Within MACE-MPA-0 (machine-learned potential), VFe5Al2 in R-3m is found to have a shear modulus (Hill average) of 100.8 GPa, a Young's modulus (Hill average) of 257.4 GPa, an elastic constant C11 of 346.7 GPa, an elastic constant C12 of 128.8 GPa, an elastic constant C13 of 107.0 GPa and an elastic constant C33 of 351.6 GPa.
Ag₂B in Immm (under 4 GPa) was studied in r2SCAN-L, where its density of states within about 0.4 eV of the Fermi level equals 0.420 states/eV per atom.
Within DFT-PBEsol, AlCu₃Pt in Imm2 ([001]–[100] shear strain: +1.12%) is found to have a density of states within about 0.2 eV of the Fermi level of 0.311 states/eV per atom, an energy relative to the unstrained cell of 0.265 meV/atom and a shear stress of 0.594 GPa.
Within DFT-r2SCAN, Fe5PtPdNi3 in Amm2 is found to have a magnetic moment of 1.75 μB per atom.